{"compound": "magnesium on the indium site with added hydrogen near the interface of a-HfO2 on a-In3GaZn2O8", "system": "at a depth of 3.2 Å in amorphous In3GaZn2O8 from interface 1", "method": "r2SCAN", "remark": "one site in one model; shallow levels aren't counted", "most stable charge state over the full EF range of the a-In3GaZn2O8 bandgap [e]": 0.00}
{"compound": "germanium on the indium site with added hydrogen near the interface of a-Al2O3 on a-In3GaZn2O8", "system": "at a depth of 2.3 Å in amorphous In3GaZn2O8 from interface 1", "method": "r2SCAN", "remark": "one site in one model; shallow levels aren't counted", "most stable charge state over the full EF range of the a-In3GaZn2O8 bandgap [e]": 2}